Calculated properties

CoRh3O6 (space group P-3m1, no. 164) | r²SCAN+U | crystallographic density D_x 7.00 g cm⁻³ | energy relative to the most stable decomposition products 20 meV atom⁻¹ | N(E_F) 0.28 per eV per atom
LaCoInO5 (space group C2/c, no. 15) | r²SCAN+U | crystallographic density D_x 5.57 g cm⁻³ | energy relative to the most stable decomposition products 150 meV atom⁻¹
Mg3GeO5 (space group P63/mmc, no. 194) | DFT-r2SCAN | crystallographic density D_x 4.10 g cm⁻³ | energy relative to the most stable decomposition products 289 meV atom⁻¹ | cohesive energy of the solid 4.95 eV/atom
BaCO3 (space group P-62m, no. 189) | DFT-r2SCAN | crystallographic density D_x 4.46 g cm⁻³ | energy relative to the most stable decomposition products 393 meV atom⁻¹ | cohesive energy of the solid 5.69 eV/atom [observed: BaCO3 (witherite, Pnma): density = 4.275 g/cm³ (given as specific gravity)]
NiIrSn (space group P63/mmc, no. 194) | DFT-r2SCAN | crystallographic density D_x 13.94 g cm⁻³ | energy relative to the most stable decomposition products 99 meV atom⁻¹ | cohesive energy of the solid 5.10 eV/atom | N(E_F) 0.69 per eV per atom
Na2BeS2 (space group Ibam, no. 72) | r²SCAN+rVV10 | crystallographic density D_x 2.19 g cm⁻³ | energy relative to the most stable decomposition products -24 meV atom⁻¹ | cohesive energy of the solid 3.75 eV/atom
Ti3CuC2 (space group P63/mmc) | DFT-r2SCAN | crystallographic density D_x 5.33 g cm⁻³ | cohesive energy of the solid 6.19 eV/atom | N(E_F) 0.605 per eV per atom
CoCO3 (space group R-3c, no. 167) | r²SCAN+U | crystallographic density D_x 4.22 g cm⁻³ | energy relative to the most stable decomposition products -152 meV atom⁻¹ [observed: density = 4.2 g/cm³]
ScMnAu4 (space group P4/mmm) | DFT-r2SCAN | crystallographic density D_x 13.94 g cm⁻³ | energy relative to the most stable decomposition products 18 meV atom⁻¹ | cohesive energy of the solid 4.06 eV/atom | N(E_F) 0.35 per eV per atom
IrSbTe4 (space group P1) | r²SCAN+rVV10 | crystallographic density D_x 8.06 g cm⁻³ | energy relative to the most stable decomposition products 51 meV atom⁻¹ | cohesive energy of the solid 3.60 eV/atom | N(E_F) 0.05 per eV per atom
Ca2OSe (space group P-1, no. 2) | DFT-r2SCAN | crystallographic density D_x 3.55 g cm⁻³ | energy relative to the most stable decomposition products 89 meV atom⁻¹ | cohesive energy of the solid 5.07 eV/atom
Sr2Fe2AsO3 (space group P4/nmm) | DFT-r2SCAN | crystallographic density D_x 5.49 g cm⁻³ | cohesive energy of the solid 5.01 eV/atom
Mn3FeGe3 (space group P2, no. 3) | DFT-r2SCAN | crystallographic density D_x 7.39 g cm⁻³ | energy relative to the most stable decomposition products 59 meV atom⁻¹ | cohesive energy of the solid 3.81 eV/atom | N(E_F) 0.46 per eV per atom
MnThN3 (space group Pm-3m, no. 221) | DFT-PBEsol | crystallographic density D_x 10.26 g cm⁻³ | energy relative to the most stable decomposition products 170 meV atom⁻¹ | N(E_F) 0.69 per eV per atom
CaCo2B2N (space group I4/mmm, no. 139) | DFT-r2SCAN | crystallographic density D_x 5.17 g cm⁻³ | energy relative to the most stable decomposition products 75 meV atom⁻¹ | cohesive energy of the solid 5.40 eV/atom | N(E_F) 0.38 per eV per atom
TiGa3Si2 (space group Pmmn, no. 59) | DFT-r2SCAN | crystallographic density D_x 5.39 g cm⁻³ | energy relative to the most stable decomposition products 95 meV atom⁻¹ | cohesive energy of the solid 3.94 eV/atom | N(E_F) 0.33 per eV per atom